First-principles data

A Lu_Hf-Lu_Hf pair in monoclinic hafnium dioxide (space group #14) (net spin 1 μB at charge -1 and 0 μB at charge -2, in a metastable form at charge -2) was studied in DD-r²SCAN (remark: one charge is never the lowest (negative U); the pair isn't bound at some charges; the host also self-traps holes; from an extrapolated curve; such barriers missed their lab check, and real ones can be far lower), where its classical barrier to hole trapping by the defect in charge state -2, from configuration-coordinate curves equals 0.02 eV and its Marcus barrier for hole capture in charge state -2 equals 0.01 eV.

Within LAK on r²SCAN geometries, a Ga atom (bonded to 5 O; 3.24 Å from the defect) at an O vacancy holding two H (charge +2; as one H on metal and a hydroxyl; the missing O was bonded to 3 Ga; nearest metals Ga at 1.8 Å, Ga at 1.9 Å, Ga at 2.3 Å, Ga at 3.0 Å and Ga at 3.7 Å) in Ga2O3 in the amorphous state (remark: such values missed their lab check; a learned potential made the glass) is found to have a ⁷¹Ga quadrupole coupling constant (C_Q) of 8.3 MHz.

Ta_i in Ge (germanium) was studied in DD-RSH-CAM (remark: an unsure finite-size correction; a lower state may be missing; unreliable, as a larger cell changes the relaxation energy greatly; this method missed its lab check on levels), where its relaxation energy E_rel (hole capture, initial charge 0) equals 0.21 eV.

An O atom (bonded to 2 In and 2 Zn; 3.48 Å from the defect) at an O vacancy (charge +2; the missing O was bonded to 1 In and 3 Zn; nearest metals Zn at 1.9 Å, Zn at 2.3 Å, In at 2.3 Å, Zn at 2.6 Å and Zn at 2.9 Å) in a-InZnO (In:Zn = 1:2) was studied in HSE06 on r²SCAN geometries (remark: such values missed their lab check; a learned potential made the glass), where its ¹⁷O C_Q equals -2.10 MHz.

Within PBE0-D3(BJ)/SMD//B3LYP-D4, the breaking of the silicon-silicon bond in Si(OH)3-Si(SiH3)3 (a molecular model of silicon) by the OH⁻ ion in water (3 further explicit waters, etchant at 1 mol/L, associative path) (remark: this method missed its lab check) is found to have a ΔG‡ at 25 °C (maximum rise in G from the reactants or any prior minimum) of 64.1 kJ/mol and a log10 of the per-bond transition state theory rate in s⁻¹ at 25 °C in 1 M etchant of 1.6.

Within rev-vdW-DF2, the band of the Si-N stretch of NH2 bonded to Si (the higher in wavenumber of 2 such; 2 modes per cell) at the reacting site after the step N-H* + Hf(NEtMe)4 → N-Hf(NEtMe)3* + HNEtMe on β-Si3N4(0001) with 6.0 NH2 and 6.0 NH per nm² (1.5 nm² cell) (remark: not checked against measurements; the product may have lower forms) is found to have a per-cell infrared absorption intensity for light polarized normal to the surface of 11 km/mol.

the reaction Rh(cyclo[C(CH2)CHCHCHCH])(chd)* → Rh(chd)* + cyclo[C(CH2)CHCHCHCH]* on Rh(100) (chd: 1,3-cyclohexadiene) was studied in harmonic transition-state theory on RPBE//rev-vdW-DF2, where its log₁₀(k_−1/s⁻¹), reverse step, per site with θ = 1 for each reacting adsorbate, T = 300 °C equals 8.6.

a near-interface V_Ga for SiO2 on polar-face GaN (3.3 Å into the GaN from interface 1, the Ga face, (0001), of GaN against SiO2, at a site bonded to 4 N) was studied in HSE06 (remark: one site in one model; the defect moves or rebonds away from this site; not converged with the cell's size; this method missed its lab check), where its Hubbard U of the defect level, U_eff, with q = +3 as the middle charge state equals 0.99 eV.

Within r²SCAN, an In atom (bonded to 6 O; to 5 O without the defect; 3.41 Å from the defect) at an O vacancy with one H 2.6 Å away (charge -1; as H on metal; the missing O was bonded to 2 In and 2 Zn; the metals nearest to the vacant site are In at 1.6 Å, In at 2.0 Å, Zn at 2.2 Å, Zn at 2.3 Å and Ga at 3.4 Å) in low-density amorphous structure of InGaZnO4 at 5.24 grams per cubic centimetre (remark: not checked against measurements; a learned potential made the glass; metals trap two of the electrons, and in HSE06 such forms are almost never as stable as charge +1; without the cell's charged background, about 0.2 eV higher per unit of positive charge; with the core hole its sign may differ) is found to have an initial-state chemical shift of the In 1s binding energy from its mean in the defect-free film of -0.12 eV and an initial-state chemical shift of the In 1s XPS binding energy from the same atom's defect-free value of -0.01 eV.

The band of the bend of SiH bonded to Ge and two Si (2 modes per cell) at the reacting site after the step BH3(g) → BH2* + H* (at two bonded surface atoms (bare Ge and bare Ge)) on Si(110) covered with hydrogen except at the reacting site (1.3 nm² cell) was studied in r²SCAN+rVV10 (remark: the product may have lower forms), where its position of the band's lowest-lying mode in the harmonic approximation equals 621 cm⁻¹ and its upper end of the band's harmonic frequency range equals 628 cm⁻¹.

Within RPBE on r²SCAN geometries, Re diffusion by exchange with a vacancy in NbB2 (niobium diboride) (space group #191) (on Nb's site, paired with a vacancy of Nb) (remark: not checked against measurements; activation energies built on it missed their lab check) is found to have a migration barrier within the (001) plane of 4.94 eV, an upper bound on the 3D migration barrier of 7.54 eV and a highest saddle-point energy for solute jumps, relative to the most stable solute–vacancy pair of 4.11 eV.

Within RPBE on r²SCAN geometries, Ge_Ti in TiC (titanium monocarbide) (space group #225) (rich limits set by the pure elements or spontaneous vacancies, ignoring other compounds) (remark: not checked against measurements) is found to have a defect formation energy of dissolved Ge, Ti-rich chemical potentials, bulk Ge reference of 4.67 eV and a defect formation energy of dissolved Ge, C-rich chemical potentials, bulk Ge reference of 4.17 eV.